Relaxed structures from a DFT study of Cu on Ga's site at the Ga core of the Frank partial of vacancy type in GaAs (F-43m)

They can include metastable forms and reference structures, such as a clean host or a free molecule. Learned potentials proposed many of the starting structures, and made any amorphous part.

The defect in the dipole's cell (As308CuGa307), relaxed in r2SCAN:
616
Lattice="21.3215 -21.2769 -1.8854 20.0624 21.2769 1.9412 0 0 16.0337" pbc="T T T"
As 23.973 -11.877 0.049
Ga 26.294 -11.042 0.028
As 26.302 -8.586 0.031
Ga 28.555 -7.618 0.006
As 33.055 -7.448 0.048
Ga 7.865 -6.635 0.044
As 21.713 -5.315 0.05
As 28.541 -5.213 0.01
Ga 24.015 -4.552 0.037
As 7.916 -4.167 0.032
Ga 30.597 -3.883 0.033
Ga 10.28 -3.613 -0.032
Ga 3.349 -2.956 0.031
As 24.081 -2.117 0.018
As 3.491 -0.472 0.043
As 19.103 -18.345 0.091
Ga 21.491 -17.581 0.094
As 21.584 -15.119 0.072
Ga 23.942 -14.339 0.06
Ga 16.953 -14.095 0.076
As 17.005 -11.632 0.07
Ga 19.352 -10.948 0.064
Ga 12.438 -10.39 0.075
As 19.382 -8.499 0.061
As 12.451 -7.938 0.089
Ga 21.705 -7.759 0.05
Ga 14.821 -7.384 0.059
Ga 35.262 -6.266 0.052
As 14.854 -4.954 0.061
Ga 17.202 -4.327 0.067
As 35.277 -3.739 0.055
Ga 37.629 -2.856 0.057
As 17.258 -1.909 0.093
Ga 26.352 -1.27 0.053
Ga 19.576 -1.177 0.074
Ga 12.707 -0.594 0.096
As 37.7 -0.357 0.051
Ga 29.577 -1.714 0.165
Ga 14.966 2.116 0.22
As 12.611 1.736 0.872
Ga 9.474 7.568 1.787
As 7.361 6.181 1.939
As 14.094 7.651 1.925
As 9.533 10.025 1.878
Ga 11.679 11.342 1.915
Ga 27.461 -14.289 2.034
As 27.477 -11.79 2.04
Ga 29.688 -10.613 2.016
As 29.761 -8.155 2.04
Ga 25.153 -7.78 2.038
As 25.161 -5.333 2.03
Ga 27.433 -4.44 2.032
As 4.504 -3.834 2.033
Ga 6.893 -3.164 2.034
Ga 34.012 -2.973 2.045
As 27.746 -2.012 1.959
As 7.171 -0.652 2.023
As 34.052 -0.315 2.044
Ga 4.809 0.317 2.021
As 22.988 1.167 2.041
Ga 25.278 1.963 1.993
As 4.969 2.817 2.01
As 32.166 3.485 2.016
Ga 7.377 3.608 2.017
Ga 34.551 4.041 2.023
As 25.304 4.369 2.014
As 18.54 4.522 2.044
Ga 27.631 4.989 1.968
Ga 20.823 5.304 2.022
As 34.658 6.527 2.01
As 27.728 7.405 1.993
As 20.847 7.743 1.993
Ga 30.113 7.889 1.996
Ga 23.157 8.488 1.992
Ga 16.336 8.585 1.963
As 30.129 10.34 1.996
As 23.186 10.929 1.982
As 16.305 11.025 1.951
Ga 25.527 11.604 1.993
Ga 18.608 11.868 1.964
As 25.563 14.052 1.981
As 18.633 14.323 1.956
Ga 20.971 15.106 1.967
As 21.041 17.565 1.96
As 22.678 -18.41 2.102
Ga 17.938 -17.49 2.094
As 25.119 -15.15 2.067
As 18.064 -15.01 2.08
Ga 20.426 -14.278 2.078
As 20.48 -11.816 2.067
As 13.557 -11.318 2.07
Ga 22.817 -11.05 2.056
Ga 15.911 -10.704 2.073
As 22.842 -8.594 2.05
As 15.931 -8.257 2.074
As 8.96 -7.561 2.056
Ga 18.28 -7.618 2.067
Ga 11.311 -6.957 2.064
Ga 31.881 -6.738 2.058
As 18.307 -5.182 2.072
As 11.328 -4.475 2.07
Ga 20.624 -4.456 2.06
As 31.84 -4.245 2.096
Ga 13.738 -4.112 2.067
As 20.714 -2.018 2.069
As 13.713 -1.718 2.076
Ga 23.032 -1.268 2.055
Ga 16.091 -1.076 2.082
Ga 38.935 0.451 2.056
Ga 31.869 0.998 2.074
As 16.27 1.315 2.096
Ga 18.538 2.092 2.068
Ga 13.997 5.259 2.128
As 11.574 4.743 2.537
As 12.752 1.498 3.388
As 10.85 6.879 3.663
Ga 12.895 8.28 3.904
As 12.889 10.71 3.923
As 15.141 14.251 3.945
Ga 26.272 -11.048 4.044
As 26.277 -8.596 4.045
As 12.45 -7.932 4.045
Ga 28.493 -7.56 4.025
As 33.069 -7.469 4.04
As 28.565 -5.175 4.034
Ga 24.053 -4.546 4.045
Ga 30.437 -3.516 4.04
Ga 3.349 -2.959 4.029
As 24.207 -2.104 4.046
Cu 29.141 -1.599 4.026
Ga 26.518 -1.255 4.031
As 3.497 -0.476 4.001
As 30.514 0.314 4.026
Ga 1.155 0.395 3.996
Ga 35.328 0.51 4.043
As 26.402 1.147 4.019
Ga 28.694 1.85 3.989
Ga 15.049 2.11 4.029
As 8.557 2.613 4.045
As 35.618 3.048 4.029
Ga 3.748 3.65 3.995
As 28.772 4.213 4.005
As 21.913 4.448 4.036
Ga 31.183 4.535 4.016
Ga 24.205 5.209 4.015
Ga 17.433 5.347 4.046
As 31.228 6.98 4.01
Ga 33.598 7.504 4.015
As 24.273 7.632 4.001
As 17.439 7.779 3.987
Ga 26.615 8.271 3.997
Ga 19.732 8.589 3.997
As 26.647 10.706 3.995
As 19.747 11.036 3.976
Ga 29.018 11.258 4
Ga 15.125 11.774 3.953
Ga 22.071 11.801 3.984
As 22.118 14.256 3.973
Ga 24.471 14.971 3.984
Ga 17.457 15.129 3.957
As 17.495 17.599 3.951
Ga 19.862 18.398 3.959
As 19.957 20.876 3.951
As 19.103 -18.347 4.102
Ga 21.491 -17.587 4.107
As 21.579 -15.125 4.085
Ga 23.935 -14.348 4.074
Ga 16.957 -14.095 4.082
As 23.959 -11.887 4.063
As 17.01 -11.631 4.075
Ga 19.358 -10.943 4.072
Ga 12.441 -10.386 4.061
As 19.392 -8.493 4.069
Ga 21.719 -7.75 4.059
Ga 14.818 -7.367 4.085
Ga 7.858 -6.631 4.059
Ga 35.262 -6.26 4.059
As 21.739 -5.301 4.059
As 14.845 -4.931 4.094
Ga 17.198 -4.325 4.076
As 7.901 -4.16 4.063
As 35.265 -3.731 4.052
Ga 37.619 -2.855 4.065
As 17.255 -1.906 4.066
Ga 19.571 -1.172 4.054
Ga 12.713 -0.787 4.135
As 37.687 -0.355 4.06
Ga 8.246 0.113 4.147
As 19.584 1.26 4.098
Ga 21.887 2.013 4.056
As 15.174 4.503 4.089
Ga 10.27 -3.638 4.176
Ga 11.032 3.091 4.252
As 10.354 -1.22 4.815
Ga 9.558 7.331 5.786
As 9.598 9.875 5.83
As 7.349 6.145 5.9
As 13.993 7.523 5.938
Ga 11.683 11.316 5.924
Ga 27.495 -14.311 6.047
As 27.491 -11.808 6.034
Ga 29.717 -10.659 5.953
As 29.773 -8.187 5.991
Ga 31.88 -6.746 6.018
Ga 27.431 -4.437 6.033
As 31.84 -4.25 5.984
As 4.468 -3.848 6.041
Ga 23.015 -1.284 6.034
As 34.046 -0.318 6.046
Ga 4.662 0.338 6.03
Ga 31.877 1 5.965
As 23.01 1.153 6.046
Ga 25.28 1.968 6.035
As 4.952 2.819 5.999
As 32.172 3.485 6.026
Ga 7.376 3.6 6.017
Ga 34.561 4.043 6.032
As 25.307 4.37 6.031
Ga 27.623 5.009 6.021
Ga 20.808 5.296 6.041
As 34.66 6.529 6.026
As 27.734 7.417 6.016
As 20.856 7.736 5.998
Ga 30.122 7.893 6.017
Ga 16.247 8.517 5.98
Ga 23.163 8.488 6.003
As 30.132 10.342 6.009
As 23.188 10.926 5.99
As 16.279 10.979 5.961
Ga 25.531 11.591 5.997
Ga 18.586 11.845 5.975
As 25.562 14.042 5.99
As 18.622 14.307 5.964
Ga 20.963 15.097 5.972
As 21.039 17.559 5.963
As 22.689 -18.408 6.114
Ga 17.937 -17.489 6.102
As 25.137 -15.152 6.075
As 18.06 -15.009 6.09
Ga 20.422 -14.278 6.086
As 20.478 -11.816 6.078
As 13.541 -11.307 6.079
Ga 22.813 -11.048 6.067
Ga 15.905 -10.723 6.079
As 22.84 -8.593 6.066
As 15.93 -8.279 6.076
Ga 25.149 -7.776 6.051
As 8.974 -7.568 6.062
Ga 18.277 -7.625 6.074
Ga 11.36 -7.087 6.077
As 25.158 -5.329 6.061
As 18.303 -5.189 6.075
As 11.414 -4.66 6.083
Ga 20.621 -4.462 6.061
Ga 13.75 -4.01 6.1
Ga 6.835 -3.164 6.064
Ga 34.01 -2.984 6.054
As 20.689 -2.024 6.056
As 27.75 -2.008 6.11
As 13.861 -1.566 6.141
Ga 16.212 -1.035 6.085
As 6.923 -0.636 6.084
Ga 38.947 0.449 6.058
As 16.067 1.367 6.133
Ga 18.398 2.107 6.078
As 18.512 4.534 6.069
Ga 13.899 5.076 6.074
As 12.112 3.429 6.387
As 10.384 -1.185 7.341
As 10.704 6.862 7.841
Ga 12.83 8.202 7.935
As 12.872 10.661 7.934
Ga 26.293 -11.043 8.044
As 26.301 -8.588 8.049
Ga 28.555 -7.625 8.022
As 33.056 -7.45 8.032
As 28.543 -5.221 8.044
As 7.916 -4.167 8.048
Ga 30.607 -3.9 8.047
Ga 10.28 -3.613 7.984
Ga 3.349 -2.955 8.046
Ga 29.522 -1.762 7.962
Ga 26.345 -1.337 8.023
Ga 8.333 0.211 7.963
Ga 1.153 0.396 8.034
As 30.553 0.452 8.032
Ga 35.328 0.516 8.042
As 19.589 1.254 8.043
Ga 21.889 2.009 8.043
As 8.586 2.821 8.045
As 35.616 3.047 8.04
Ga 3.768 3.651 8.005
As 28.765 4.171 8.041
As 21.92 4.445 8.039
Ga 31.178 4.507 8.039
Ga 24.208 5.209 8.043
As 31.219 6.959 8.028
Ga 33.587 7.506 8.028
As 24.27 7.632 8.015
As 17.447 7.779 7.98
Ga 26.612 8.27 8.026
Ga 19.738 8.586 7.992
As 26.643 10.703 8.006
As 19.747 11.033 7.98
Ga 29.012 11.255 8.012
Ga 15.105 11.757 7.956
Ga 22.069 11.796 7.99
As 15.136 14.243 7.95
As 22.109 14.249 7.98
Ga 24.457 14.961 7.987
Ga 17.454 15.127 7.964
As 17.497 17.599 7.954
Ga 19.87 18.4 7.964
As 19.985 20.879 7.956
As 19.102 -18.344 8.108
Ga 21.491 -17.582 8.11
As 21.583 -15.119 8.089
Ga 23.942 -14.34 8.076
Ga 16.95 -14.1 8.095
As 23.972 -11.878 8.066
As 17.002 -11.636 8.088
Ga 19.349 -10.951 8.082
Ga 12.436 -10.394 8.097
As 19.379 -8.502 8.08
As 12.45 -7.941 8.107
Ga 21.702 -7.762 8.07
Ga 14.82 -7.386 8.076
Ga 7.864 -6.635 8.06
Ga 35.26 -6.264 8.064
As 21.708 -5.318 8.071
As 14.854 -4.955 8.077
Ga 24.011 -4.561 8.06
Ga 17.202 -4.328 8.081
As 35.273 -3.734 8.056
Ga 37.627 -2.854 8.069
As 24.061 -2.125 8.074
As 17.259 -1.909 8.1
Ga 19.577 -1.178 8.075
Ga 12.707 -0.595 8.109
As 3.492 -0.471 8.058
As 37.686 -0.355 8.058
As 26.333 1.082 8.066
Ga 28.59 1.818 8.085
As 15.115 4.519 8.116
Ga 17.389 5.35 8.078
Ga 14.964 2.116 8.231
Ga 10.732 4.359 8.158
As 12.609 1.736 8.884
Ga 9.473 7.569 9.802
As 14.094 7.651 9.939
As 9.532 10.024 9.888
Ga 11.68 11.34 9.925
Ga 29.692 -10.634 10.032
Ga 27.43 -4.398 10.037
As 4.504 -3.833 10.047
Ga 6.893 -3.162 10.05
As 27.732 -1.963 10.04
As 7.171 -0.651 10.039
Ga 4.809 0.317 10.037
As 4.968 2.817 10.027
Ga 7.377 3.607 10.034
Ga 34.552 4.033 10.045
As 25.3 4.359 10.047
Ga 20.822 5.304 10.044
As 7.361 6.181 9.954
As 34.653 6.52 10.034
As 27.727 7.39 10.028
As 20.846 7.742 10.007
Ga 30.111 7.881 10.037
Ga 23.155 8.489 10.017
Ga 16.336 8.584 9.979
As 30.128 10.334 10.019
As 23.186 10.929 9.998
As 16.305 11.024 9.965
Ga 25.526 11.604 10.002
Ga 18.608 11.867 9.98
As 25.563 14.052 9.992
As 18.634 14.322 9.97
Ga 20.972 15.106 9.982
As 21.041 17.565 9.974
As 22.677 -18.41 10.119
Ga 17.938 -17.491 10.112
As 25.119 -15.151 10.084
As 18.064 -15.012 10.099
Ga 20.426 -14.278 10.095
Ga 27.461 -14.294 10.051
As 20.482 -11.816 10.085
As 27.476 -11.795 10.056
As 13.548 -11.332 10.089
Ga 22.82 -11.047 10.073
Ga 15.902 -10.714 10.092
As 22.846 -8.59 10.07
As 15.924 -8.265 10.092
As 29.768 -8.176 10.05
Ga 25.16 -7.772 10.054
As 8.96 -7.558 10.072
Ga 18.272 -7.625 10.085
Ga 11.311 -6.956 10.081
Ga 31.902 -6.803 10.057
As 25.163 -5.321 10.058
As 18.296 -5.189 10.088
As 11.327 -4.474 10.086
Ga 20.611 -4.462 10.078
As 31.903 -4.295 10.066
Ga 13.738 -4.112 10.082
Ga 34.057 -2.965 10.065
As 20.671 -2.024 10.085
As 13.712 -1.718 10.089
Ga 22.973 -1.265 10.079
Ga 16.09 -1.077 10.091
As 34.071 -0.319 10.057
Ga 38.935 0.452 10.063
Ga 31.895 0.974 10.076
As 22.968 1.168 10.07
As 16.268 1.315 10.104
Ga 25.259 1.953 10.097
Ga 18.537 2.091 10.071
As 32.164 3.467 10.052
As 18.538 4.521 10.058
Ga 27.629 4.971 10.083
Ga 13.998 5.259 10.143
As 11.574 4.743 10.551
As 12.754 1.498 11.401
As 10.851 6.879 11.677
Ga 12.897 8.278 11.919
As 12.89 10.709 11.934
Ga 28.523 -7.591 12.044
Ga 3.35 -2.961 12.045
As 3.496 -0.477 12.016
Ga 1.154 0.395 12.011
Ga 15.051 2.11 12.041
Ga 3.748 3.649 12.012
As 31.214 6.941 12.039
Ga 33.579 7.486 12.04
As 24.27 7.628 12.019
As 17.439 7.778 12.002
Ga 26.604 8.291 12.015
Ga 19.732 8.588 12.014
As 26.642 10.721 12.005
As 19.747 11.035 11.991
Ga 29.016 11.261 12.019
Ga 15.127 11.77 11.967
Ga 22.07 11.802 12
As 15.144 14.248 11.955
As 22.117 14.257 11.989
Ga 24.47 14.972 11.997
Ga 17.46 15.128 11.971
As 17.499 17.598 11.961
Ga 19.866 18.398 11.973
As 19.957 20.876 11.963
As 19.105 -18.345 12.12
Ga 21.493 -17.585 12.124
As 21.582 -15.122 12.102
Ga 23.939 -14.344 12.091
Ga 16.947 -14.105 12.1
As 23.964 -11.88 12.08
As 17.003 -11.64 12.092
Ga 19.351 -10.951 12.089
Ga 26.28 -11.044 12.061
Ga 12.438 -10.385 12.077
As 26.288 -8.585 12.063
As 19.384 -8.502 12.086
As 12.449 -7.932 12.062
Ga 21.709 -7.76 12.076
As 33.081 -7.484 12.06
Ga 14.815 -7.368 12.101
Ga 7.858 -6.628 12.076
Ga 35.276 -6.273 12.074
As 21.718 -5.316 12.077
As 28.508 -5.193 12.053
As 14.839 -4.933 12.11
Ga 24.022 -4.555 12.065
Ga 17.19 -4.327 12.093
As 7.902 -4.157 12.08
Ga 30.565 -3.889 12.055
As 35.288 -3.743 12.068
Ga 37.638 -2.855 12.079
As 24.099 -2.119 12.069
As 17.235 -1.908 12.083
Ga 29.527 -1.72 12.08
Ga 26.378 -1.273 12.069
Ga 19.544 -1.171 12.074
As 37.703 -0.357 12.07
As 30.532 0.484 12.07
Ga 35.353 0.511 12.061
As 26.397 1.121 12.07
As 19.557 1.261 12.109
Ga 21.851 2.02 12.077
As 8.558 2.612 12.062
As 35.617 3.046 12.053
As 28.74 4.114 12.068
As 15.174 4.502 12.104
As 21.912 4.453 12.055
Ga 31.129 4.484 12.065
Ga 24.214 5.199 12.069
Ga 17.433 5.346 12.063
Ga 10.271 -3.636 12.193
Ga 12.715 -0.786 12.152
Ga 8.247 0.113 12.164
Ga 11.034 3.091 12.267
As 10.356 -1.218 12.833
Ga 28.61 1.817 12.819
Ga 9.562 7.32 13.803
As 9.604 9.863 13.848
As 7.349 6.141 13.917
Ga 11.691 11.3 13.942
Ga 29.722 -10.676 13.972
As 29.781 -8.203 14.017
Ga 4.661 0.337 14.047
As 4.951 2.818 14.016
Ga 7.377 3.598 14.034
As 25.341 4.336 14.044
Ga 27.666 5.064 14.043
As 34.651 6.512 14.044
As 13.993 7.523 13.955
As 27.711 7.461 14.029
As 20.856 7.737 14.016
Ga 30.107 7.894 14.033
Ga 16.248 8.515 13.997
Ga 23.163 8.489 14.02
As 30.133 10.345 14.024
As 23.187 10.929 14.006
As 16.28 10.978 13.978
Ga 25.527 11.599 14.012
Ga 18.587 11.844 13.991
As 25.561 14.048 14.006
As 18.623 14.306 13.98
Ga 20.964 15.098 13.989
As 21.039 17.559 13.979
As 22.689 -18.408 14.132
Ga 17.934 -17.49 14.12
As 25.137 -15.152 14.092
As 18.062 -15.01 14.107
Ga 20.423 -14.277 14.103
Ga 27.496 -14.314 14.064
As 20.48 -11.814 14.094
As 27.492 -11.811 14.052
As 13.539 -11.309 14.094
Ga 22.817 -11.044 14.084
Ga 15.902 -10.726 14.095
As 22.846 -8.587 14.081
As 15.926 -8.283 14.092
Ga 25.158 -7.765 14.069
As 8.974 -7.564 14.077
Ga 18.271 -7.629 14.09
Ga 11.36 -7.084 14.093
Ga 31.9 -6.795 14.054
As 25.163 -5.315 14.069
As 18.293 -5.195 14.092
As 11.413 -4.658 14.1
Ga 20.608 -4.466 14.08
Ga 27.426 -4.38 14.063
As 31.9 -4.284 14.053
Ga 13.749 -4.009 14.118
As 4.468 -3.849 14.06
Ga 6.835 -3.164 14.081
Ga 34.071 -2.971 14.072
As 20.649 -2.03 14.078
As 27.745 -1.949 14.066
Ga 22.957 -1.27 14.063
Ga 16.209 -1.034 14.11
As 6.922 -0.636 14.101
As 34.122 -0.345 14.07
Ga 38.951 0.45 14.079
Ga 31.931 0.862 14.076
As 22.944 1.161 14.066
Ga 25.223 1.904 14.057
Ga 18.39 2.109 14.099
As 32.153 3.41 14.052
Ga 34.527 4.024 14.055
As 18.51 4.535 14.088
Ga 13.9 5.074 14.091
Ga 20.807 5.296 14.06
As 13.859 -1.566 14.162
As 16.061 1.368 14.152
As 12.113 3.427 14.403
Ga 28.612 1.81 15.309
As 10.384 -1.184 15.36
As 10.706 6.858 15.861
Ga 8.332 0.21 15.98
As 26.392 1.125 16.043
Ga 3.768 3.65 16.022
As 28.739 4.12 16.022
Ga 31.13 4.491 16.035
Ga 24.222 5.2 16.021
As 31.213 6.948 16.032
Ga 33.576 7.504 16.04
As 24.269 7.628 16.027
As 17.447 7.78 15.999
Ga 12.831 8.199 15.955
Ga 26.602 8.296 16.036
Ga 19.739 8.586 16.01
As 12.873 10.66 15.958
As 26.638 10.723 16.025
As 19.747 11.033 15.998
Ga 29.011 11.261 16.024
Ga 15.107 11.754 15.975
Ga 22.069 11.797 16.007
As 15.139 14.239 15.972
As 22.108 14.25 15.998
Ga 24.457 14.96 16.007
Ga 17.457 15.125 15.981
As 17.502 17.598 15.975
Ga 19.873 18.4 15.983
As 19.987 20.878 15.974
Ga 1.152 0.396 16.054
As 30.54 0.502 16.082
Ga 35.347 0.509 16.088
As 19.573 1.255 16.071
Ga 21.867 2.013 16.068
As 8.587 2.82 16.062
As 35.616 3.044 16.057
As 21.924 4.448 16.057
As 15.115 4.52 16.135
Ga 17.388 5.35 16.097
Ga 10.734 4.355 16.177
